r2SCAN+U and HSE06 gives NiBa$_{2}$Te$_{4}$O$_{10}$Cl$_{2}$ (P$\bar{1}$, triclinic) a static permittivity of 15.9.
DFT-r2SCAN gives PtCrSnO$_{6}$ (platinum chromium tin oxide) (P4$_{2}$nm, tetragonal) (300 K) a frequency below which heat is carried in 100 nm grains (50%) of 107 cm-1 and a frequency below which heat is carried in 100 nm grains (90%) of 211 cm-1.
r2SCAN with spin–orbit coupling gives tantalum dioxide (I4$_{1}$/a, tetragonal) (remark: The undoped crystal's own electrons and holes change the coefficient by 10 μV/K or more up to 10¹⁹ per cm³ at 600 K and up to 10²⁰ at 900 K, and the second set's often at heavier doping and lower temperature too. Those values, of which some even have their sign reversed, hang on the gap, and on giving electrons and holes the same relaxation time. r2SCAN usually makes a gap too narrow. HSE06 gives these bands a gap of 1.32 eV; The holes are so heavy that they may hop rather than move in bands, which the calculation assumes) a undoped Seebeck coefficient with scattering by density of states (600 K) of -306 μV/K and a undoped Seebeck coefficient with scattering by density of states (900 K) of -247 μV/K.
DFT-r2SCAN gives Ga$_{2}$BaAs$_{2}$O$_{7}$ (R32, rhombohedral) a static permittivity of 9.9.
HSE06 with spin–orbit coupling gives zinc indium telluride (P$\bar{4}$2m, tetragonal) a undoped Seebeck coefficient (600 K) of -522 μV/K and a undoped Seebeck coefficient (900 K) of -390 μV/K.
DFT-r2SCAN gives the W-Mo compound WMo (Cmmm, orthorhombic) a vibrational free energy (50 K) of 33 meV/atom, a vibrational free energy (100 K) of 31 meV/atom, a vibrational free energy (200 K) of 15 meV/atom, a vibrational free energy (298 K) of -11 meV/atom, a vibrational free energy (600 K) of -135 meV/atom and a vibrational free energy (1000 K) of -358 meV/atom.
r2SCAN+rVV10 predicts that Sr$_{5}$Te$_{4}$Se (I4/mmm, tetragonal) has a rms displacement along one axis at 0 K (Sr) of 0.045 Å, a rms displacement along one axis at 0 K (Te) of 0.040 Å and a rms displacement along one axis at 0 K (Se) of 0.048 Å.
r2SCAN+rVV10 gives FrBr$_{2}$ (francium bromide) (I4/mmm, tetragonal) (remark: without LO-TO splitting) a top optical phonon of 216 cm⁻¹.